Computed values

We ran r²SCAN on PdPtGa (space group Pnma) and found that its ratio of absorption cross-section to particle volume for a small sphere suspended in water at wavelengths of 400 to 700 nm is 18 μm²/μm³ and its ratio of absorption cross-section to particle volume for a small sphere suspended in water at wavelengths of 700 to 1350 nm is 4.6 μm²/μm³.
We ran r²SCAN+U on RbCr2F7 (space group P2/m) and found that its nearest-neighbour bond length d(Cr–F) is 1.83 Å and its nearest-neighbour bond length d(Rb–F) is 2.78 Å.
We ran r²SCAN+rVV10 on GdI (space group R-3m) and found that its calculated band gap with SOC is 0.00 eV.
We ran r²SCAN on SrMg5Au3 (space group Cmcm) and found that its bare Drude plasma energy is 4.83 eV, its lowest principal unscreened plasma frequency is 3.68 eV, its lowest plasmon energy is 8.26 eV, its −ε1/ε2 at 633 nm is 1.2, its solar absorptance at zero transmittance is 24 % and its visible transmittance T_vis at a film thickness of 10 nm is 35 %.
We ran r²SCAN on SrCaMg4Pt2 (space group Amm2) and found that its colour parameter L* is 82, its colour parameter a* is 1, its b* value is 6 and its colour coordinate C* (CIELAB) is 6.
We ran r²SCAN on Li3SrCrN3 (space group R-3) and found that its nearest-neighbour bond length d(Cr–N) is 1.76 Å, its nearest-neighbour bond length d(Li–N) is 2.07 Å and its nearest-neighbour bond length d(Sr–N) is 2.63 Å.
When Na3Sr2RuO6 (space group C2/m) is calculated with r²SCAN, the VB1–VB2 splitting in the spin channel of the VBM is 0.02 eV.
We ran r²SCAN on 119Sn Mössbauer spectroscopy of Au3AlSn2 (space group Pm) and found that its average isomer shift relative to CaSnO3 or SnO2 is 2.58 mm/s.
When RbGeSbO5 (space group Pna21) is calculated with r²SCAN shifted to the HSE06 gap, the refractive index in the long-wavelength limit is 1.72, the ion-clamped dielectric constant is 2.97, the refractive index at 589 nm is 1.75, the static electronic birefringence is 0.008, the optical anisotropy Δn (589 nm) is 0.007 and the Abbe no. is 44.
When PdPtSe2 (space group P-4m2) is calculated with r²SCAN, the average volume per atom is 21.8 Å³ per atom.
When ScMo2B2 (space group P4/mbm) is calculated with r²SCAN, the E_f is -0.46 eV per atom.
When AlRu2O6 (space group P321) is calculated with r²SCAN, the E_f is -1.70 eV per atom.
We ran r²SCAN+rVV10 shifted to the HSE06 gap on C10H8O4 (space group P-1) and found that its refractive index in the long-wavelength limit is 1.86, its ion-clamped dielectric constant is 3.45, its refractive index at 589 nm is 1.96, its static electronic birefringence is 0.641, its optical anisotropy Δn (589 nm) is 0.805 and its Abbe no. is 10.
When Y2Ir4AlSn3 (space group P-4m2) is calculated with r²SCAN, the ρλ along the worst axis is 23.2 ×10⁻¹⁶ Ω m².
We ran r²SCAN on calcium niobium oxynitride (CaNbO2N) (space group P21/c) and found that its hole eff. mass (b direction) is 0.39 m0, its hole effective mass along the a axis is 0.47 m0 and its hole effective mass perpendicular to the ab plane is 11 m0.
We ran r²SCAN on La2Ag6Zn3 (space group P-62m) and found that its occupation n_3d per Zn atom is 10 and its occupied Zn 3d band center relative to the Fermi level is -7.51 eV.
We ran r²SCAN shifted to the HSE06 gap on potassium hexafluorotechnetate(IV) (K2TcF6) (space group P42/mnm) and found that its refractive index in the long-wavelength limit is 1.44, its ion-clamped dielectric constant is 2.08, its refractive index at 589 nm is 1.45, its static electronic birefringence is 0.013, its optical anisotropy Δn (589 nm) is 0.014 and its Abbe no. is 62.
When RbNiAsF6 (space group P3) is calculated with r²SCAN+U, the Vzz at the Rb nucleus is -5.04 ×10²¹ V/m², the rubidium electric field gradient (EFG) asymmetry parameter is 0.00, the modulus of the rubidium nuclear quadrupole coupling e²Qq/h is 16.3 MHz, the frequency of the uppermost Rb NQR line is 8.14 MHz, the Vzz at the Ni nucleus is 0.96 ×10²¹ V/m² and the nickel electric field gradient (EFG) asymmetry parameter is 0.01.
We ran r²SCAN shifted to the HSE06 gap + SOC on MgTiPd2Bi2 (space group I-42d) and found that its calculated absorption onset energy minus bandgap is 0.05 eV, its direct-transition absorption onset at α = 10 × 10⁴ cm⁻¹ is 0.70 eV, its direct absorption coefficient at 589 nm is 50 per μm and its ideal solar cell efficiency η (thickness L = 0.5 μm, direct absorption) is 3.2 %.
When LaYIr2Al (space group Imm2) is calculated with r²SCAN, the wavelength of the reflectance dip is 510 nm and the reflectance at the dip minimum is 41 %.
When Tl2HoYSe4 (space group P2/m) is calculated with r²SCAN+rVV10 (remark: 4f levels left out), the energy above the convex hull is 0.0 meV/atom, the density ρ is 7.17 g/cc and the formation energy per atom including spin-orbit coupling is -1.574 eV per atom.
When CaInUCl6 (space group P-31c) is calculated with r²SCAN+U shifted to the HSE06 gap, the refractive index in the long-wavelength limit is 1.78, the ion-clamped dielectric constant is 3.16, the refractive index at 589 nm is 1.83, the static electronic birefringence is 0.021, the optical anisotropy Δn (589 nm) is 0.024 and the Abbe no. is 16.
When BaGeAs2 (space group C2/c) is calculated with r²SCAN+rVV10 shifted to the HSE06 gap, the refractive index approximately perpendicular to (001) at a wavelength of 589 nm is 3.80, the n (λ = 589 nm, E at 6° to a) is 4.16 and the RI at 589 nm (along b) is 4.18.
When Ba2CaWN4 (space group Fddd) is calculated with r²SCAN + SOC, the valence-band spin splitting is 0.00 meV, the valence-band linear Rashba/Dresselhaus spin-splitting coefficient is 0.00 eV Å, the spin-splitting energy ΔE (CB) is 0.00 meV and the conduction-band spin-splitting coefficient α is 0.00 eV Å.